Simulation summary

Crystal & System & Method & Remark & 200 °C forward rate constant, log10(k/s⁻¹) & 300 °C forward rate constant, log10(k/s⁻¹) & 400 °C forward rate constant, log10(k/s⁻¹) & log10 of the reverse rate constant in s⁻¹ at 300 °C, per site at unit coverages \\
\hline
reaction RhO(hfac)* → Rh(hfac)* + O* on Rh(211) & hfac: hexafluoroacetylacetonate & harmonic transition-state theory on rev-vdW-DF2 & this method missed its lab check on barriers; the barrier may be far too high, as the path may not begin at the reactant's lowest pose; no saddle was found on the path & 6.4 & 7.8 & 8.7 & 7.6 \\